formula, symmetry, case, functional, calculated band gap [eV]
In₂Ga₃AsSb₄ (100) surface, #44, 4.4 Å film, DFT-HSE06, 1.35
Nb₈Ge (niobium germanide), #69, "(100) facet, 9.2 Å film", DFT-HSE06, 0.00
ordered Ta₀.₈Nb₀.₂C, -, "film, in (001) orientation,, about 9 Å thick", BEEF-vdW, 0.00
Sr2PdGa3, P-6m2, "(11-20) surface, 4.3 Å film", DFT-r2SCAN, 0.00